Formula, System, Functional, Remark, Result
SiH2(OH)-Si(SiH3)(GeH3)2(aq), before any attack on the bond shown by the dash, B3LYP-D4/C-PCM, -, Si–Si distance to the leaving group 2.343 angstrom
second transition state in the aqueous cleavage of the Si-Si bond of SiH(SiH3)(OH)-SiH3 (a cluster model of silicon) by OH⁻, "3 further explicit waters, etchant at 1 mol/L, associative path; at this point: Si-Si breaks", B3LYP-D4/C-PCM, -, Si–Si distance to the leaving group 3.209 angstrom; magnitude of the unstable-mode frequency 49 1/cm
transition state in the aqueous cleavage of the Si-Si bond of SiH(GeH3)2-SiH3 (a cluster model of SiGe) by HF, "3 further explicit waters, etchant at 1 mol/L, direct path with no adduct; at this point: Si-F forms, Si-Si breaks and 3 H transfers", B3LYP-D4/C-PCM, -, Si–Si distance to the leaving group 3.515 angstrom; magnitude of the unstable-mode frequency 178 1/cm; incipient Si–F bond length 1.665 angstrom; attack angle relative to the bond to the leaving group 179 °
third transition state in the aqueous cleavage of the Si-Si bond of SiH(SiH3)2-SiH3 (a cluster model of silicon) by water (helped by F⁻), "3 further explicit waters, etchant at 1 mol/L, associative path; at this point: 3 H transfers", B3LYP-D4/C-PCM, -, Si–Si distance to the leaving group 3.997 angstrom; magnitude of the unstable-mode frequency 969 1/cm
"first transition state in the aqueous cleavage of the Si-Si bond of SiH(OH)-Si on an edge of a ten-atom cage cut from silicon and capped with H, as on a (100) face (a cluster model of silicon) by water", "3 further explicit waters, in pure water, direct path with no adduct; at this point: Si-O forms, Si-Si breaks and 2 H transfers", B3LYP-D4/C-PCM, -, Si–Si distance to the leaving group 3.283 angstrom; magnitude of the unstable-mode frequency 389 1/cm; incipient Si–O bond length 1.701 angstrom; attack angle relative to the bond to the leaving group 176 °
gas-phase oxidative addition Cu(hfac) + Si2H6 → Cu(SiH3)2(hfac), hfac: hexafluoroacetylacetonate, ωB97X-D3(BJ), the bond is only partly broken in the product, product-state d_Si–Si of the scissile bond after cleavage 2.56 angstrom; Mayer bond order between the formerly bonded Si atoms in the product 0.53; length of the newly formed Cu–Si bond in the product 2.30 angstrom; Cu–Si Mayer bond order in the product (new bond) 0.60; Hirshfeld charge of the copper atom in the product 0.40 e
first intermediate in the aqueous cleavage of the Si-Si bond of Si(SiH3)2(OH)-SiH3 (a cluster model of silicon) by F⁻, "2 further explicit waters, etchant at 1 mol/L, associative path; at this point: adduct", B3LYP-D4/C-PCM, -, Si–Si distance to the leaving group 2.343 angstrom; Si-F bond length (entering group) 2.086 angstrom; angle between the newly formed bond and the leaving-group bond 81 °
the first transition state in the aqueous cleavage of the Si-Si bond of SiH2(OH)-SiH2SiH3 (a cluster model of silicon) by water, "3 further explicit waters, in pure water, direct path with no adduct; at this point: Si-O forms, Si-Si breaks and H transfer", B3LYP-D4/C-PCM, -, Si–Si distance to the leaving group 3.087 angstrom; magnitude of the unstable-mode frequency 92 1/cm; incipient Si–O bond length 1.706 angstrom; attack angle relative to the bond to the leaving group 166 °
intermediate in the aqueous cleavage of the Si-Si bond of SiH2(OH)-SiH3 (a cluster model of silicon) by water, "3 further explicit waters, in pure water, direct path with no adduct; at this point: with the bond broken and a new group on the center", B3LYP-D4/C-PCM, -, Si–Si distance to the leaving group 4.191 angstrom
second intermediate in the aqueous cleavage of the Si-Si bond of SiH2(OH)-Si(OH)3 (a cluster model of silicon) by HF2⁻, "3 further explicit waters, etchant at 1 mol/L, associative path; at this point: adduct", B3LYP-D4/C-PCM, -, Si–Si distance to the leaving group 2.461 angstrom
second transition state in the aqueous cleavage of the Si-Si bond of Si(OH)2F-SiH3 (a cluster model of silicon) by F⁻, "3 further explicit waters, etchant at 1 mol/L, associative path; at this point: Si-Si breaks", B3LYP-D4/C-PCM, -, Si–Si distance to the leaving group 3.218 angstrom; magnitude of the unstable-mode frequency 169 1/cm
homogeneous gas reaction in which Co(CO)3 oxidatively adds Si2H6 to afford Co(SiH3)2(CO)3, -, ωB97X-D3(BJ), the bond is only partly broken in the product, product-state d_Si–Si of the scissile bond after cleavage 2.80 angstrom; Mayer bond order between the formerly bonded Si atoms in the product 0.32; Co-Si distance (shorter new bond in the product) 2.31 Å; Co-Si Mayer bond order (shorter new bond in the product) 0.72; Co-Si distance (longer new bond in the product) 2.32 Å; Co-Si Mayer bond order (longer new bond in the product) 0.70
"third transition state in the aqueous cleavage of the Si-Si bond of Si(OH)-Si at a corner of a ten-atom cage cut from silicon and capped with H, as on a (111) face (a cluster model of silicon) by water", "3 further explicit waters, in pure water, associative path; at this point: 2 H transfers", B3LYP-D4/C-PCM, -, Si–Si distance to the leaving group 4.137 angstrom; magnitude of the unstable-mode frequency 889 1/cm
second transition state in the aqueous cleavage of the Si-Si bond of SiH-Si under the dimer of a nine-atom cage cut from Si(100) and capped with H (a cluster model of silicon) by HF, "3 further explicit waters, etchant at 1 mol/L, direct path with no adduct; at this point: 2 H transfers", B3LYP-D4/C-PCM, -, Si–Si distance to the leaving group 4.475 angstrom; magnitude of the unstable-mode frequency 568 1/cm
gas-phase silylation Si(CH3)3(N(CH3)2) + SiH4 → CH3N(CH3)Si(CH3)2SiH3 + CH4, -, ωB97X-D3(BJ), -, Si-Si distance (new bond in the first product) 2.35 Å; Si-Si Mayer bond order (new bond in the first product) 0.92; Hirshfeld charge of the reaction-site Si atom in the first product 0.32 e; new H–C bond length in the second product 1.10 angstrom; Mayer bond order of the second product's new hydrogen–carbon bond 1.00
second intermediate in the aqueous cleavage of the Si-Si bond of SiH(OSiH3)2-SiH3 (a cluster model of silicon's native oxide) by F⁻, "3 further explicit waters, etchant at 1 mol/L, associative path; at this point: with the bond broken and a new group on the center", B3LYP-D4/C-PCM, -, Si–Si distance to the leaving group 3.759 angstrom; Si-F bond length (entering group) 1.617 angstrom; angle between the newly formed bond and the leaving-group bond 159 °
aqueous Si(OSiH3)2(SiH3)-SiH3, before any attack on the bond shown by the dash, B3LYP-D4/C-PCM, -, Si–Si distance to the leaving group 2.352 angstrom
"second transition state in the aqueous oxidation of the Si-Si bond of SiH2-Si on an edge of a ten-atom cage cut from silicon and capped with H, as on a (100) face (a cluster model of silicon) by HO2⁻", "3 further explicit waters, etchant at 1 mol/L, multistep oxidation; at this point: Si-O forms, Si-Si breaks and O-O breaks", B3LYP-D4/C-PCM, -, Si–Si distance to the leaving group 2.530 angstrom; magnitude of the unstable-mode frequency 375 1/cm
the third transition state in the aqueous cleavage of the Si-Si bond of SiH(OH)-SiH2 in the ring SiH(OH)(SiH2)4 (a cluster model of amorphous silicon) by HF2⁻, "3 further explicit waters, etchant at 1 mol/L, associative path; at this point: 2 H transfers", B3LYP-D4/C-PCM, -, Si–Si distance to the leaving group 4.132 angstrom; magnitude of the unstable-mode frequency 890 1/cm
"second intermediate in the aqueous cleavage of the Si-Si bond of SiH2-Si on an edge of a ten-atom cage cut from silicon and capped with H, as on a (100) face (a cluster model of silicon) by OH⁻", "3 further explicit waters, etchant at 1 mol/L, associative path; at this point: with the bond broken and a new group on the center", B3LYP-D4/C-PCM, -, Si–Si distance to the leaving group 4.213 angstrom; Si-O bond length (entering group) 1.669 angstrom; angle between the newly formed bond and the leaving-group bond 43 °
first transition state in the aqueous cleavage of the Si-Si bond of Si(SiH3)(OH)2-SiH3 (a cluster model of silicon) by water, "3 further explicit waters, in pure water, direct path with no adduct; at this point: Si-O forms, Si-Si breaks and H transfer", B3LYP-D4/C-PCM, -, Si–Si distance to the leaving group 3.136 angstrom; magnitude of the unstable-mode frequency 77 1/cm; incipient Si–O bond length 1.709 angstrom; attack angle relative to the bond to the leaving group 177 °
second transition state in the aqueous cleavage of the Si-Si bond of Si(OH)3-SiH2OH (a cluster model of silicon) by HF2⁻, "3 further explicit waters, etchant at 1 mol/L, associative path; at this point: Si-Si breaks", B3LYP-D4/C-PCM, -, Si–Si distance to the leaving group 3.091 angstrom; magnitude of the unstable-mode frequency 136 1/cm
third transition state in the aqueous cleavage of the Si-Si bond of Si(SiH3)2(OH)-SiH3 (a cluster model of silicon) by HF2⁻, "2 further explicit waters, etchant at 1 mol/L, associative path; at this point: H transfer", B3LYP-D4/C-PCM, -, Si–Si distance to the leaving group 4.039 angstrom; magnitude of the unstable-mode frequency 746 1/cm
the second intermediate in the aqueous oxidation of the Si-Si bond of SiH2(OH)-SiH3 (a cluster model of silicon) by H2O2, "3 further explicit waters, etchant at 1 mol/L, multistep oxidation; at this point: adduct", B3LYP-D4/C-PCM, -, Si–Si distance to the leaving group 2.349 angstrom
the gas-phase silylation SiHCl3 + Si2H6 → SiH3SiHCl2 + SiH3Cl, -, ωB97X-D3(BJ), -, Si-Si distance (new bond in the first product) 2.32 Å; Si-Si Mayer bond order (new bond in the first product) 0.93; Hirshfeld charge of the reaction-site Si atom in the first product 0.26 e; new Si–Cl bond length in the second product 2.05 angstrom; Mayer bond order of the second product's new silicon–chlorine bond 1.13; Hirshfeld (stockholder) charge on the second product's Si atom 0.34 e
"third transition state in the aqueous cleavage of the Si-Si bond of Si(OH)F-Si on an edge of a ten-atom cage cut from silicon and capped with H, as on a (100) face (a cluster model of silicon) by OH⁻", "3 further explicit waters, etchant at 1 mol/L, associative path; at this point: H transfer", B3LYP-D4/C-PCM, -, Si–Si distance to the leaving group 4.227 angstrom; magnitude of the unstable-mode frequency 1281 1/cm
intermediate in the aqueous oxidation of the Si-Si bond of Si(SiH3)2F-SiH3 (a cluster model of silicon) by peracetic acid, "3 further explicit waters, etchant at 1 mol/L, multistep oxidation; at this point: adduct", B3LYP-D4/C-PCM, -, Si–Si distance to the leaving group 2.364 angstrom; Si-O bond length (entering group) 1.958 angstrom; angle between the newly formed bond and the leaving-group bond 82 °
third transition state in the aqueous cleavage of the Si-Si bond of Si(OSiH3)(SiH3)(OH)-SiH3 (a cluster model of silicon with oxygen) by OH⁻, "3 further explicit waters, etchant at 1 mol/L, associative path; at this point: H transfer", B3LYP-D4/C-PCM, -, Si–Si distance to the leaving group 4.133 angstrom; magnitude of the unstable-mode frequency 1047 1/cm
homogeneous gas reaction in which Ru(CH2CHCHCH2)(CO)2 oxidatively adds Si2H6 to afford Ru(CH2CHCHCH2)(SiH3)2(CO)2, -, ωB97X-D3(BJ), the bond is only partly broken in the product, product-state d_Si–Si of the scissile bond after cleavage 2.81 angstrom; Mayer bond order between the formerly bonded Si atoms in the product 0.28; Ru-Si distance (shorter new bond in the product) 2.42 Å; Ru-Si Mayer bond order (shorter new bond in the product) 0.70; Ru-Si distance (longer new bond in the product) 2.43 Å; Ru-Si Mayer bond order (longer new bond in the product) 0.69
intermediate in the aqueous cleavage of the Si-Si bond of Si(OSiH3)2(SiH3)-SiH3 (a cluster model of silicon under its native oxide) by HF, "3 further explicit waters, etchant at 1 mol/L, associative path; at this point: adduct", B3LYP-D4/C-PCM, -, Si–Si distance to the leaving group 2.355 angstrom; Si-F bond length (entering group) 1.795 angstrom; angle between the newly formed bond and the leaving-group bond 87 °
the third transition state in the aqueous cleavage of the Si-Si bond of Si(SiH3)2(OH)-SiH3 (a cluster model of silicon) by HF, "1 further explicit water, etchant at 1 mol/L, associative path; at this point: H transfer", B3LYP-D4/C-PCM, -, Si–Si distance to the leaving group 3.938 angstrom; magnitude of the unstable-mode frequency 1082 1/cm
second transition state in the aqueous oxidation of the Si-Si bond of Si(SiH3)(OH)2-SiH3 (a cluster model of silicon) by H2O2 with F⁻, "3 further explicit waters, etchant at 1 mol/L, its parts already together, multistep oxidation; at this point: Si-O forms, Si-Si breaks, O-O breaks and 2 H transfers", B3LYP-D4/C-PCM, -, Si–Si distance to the leaving group 2.483 angstrom; magnitude of the unstable-mode frequency 340 1/cm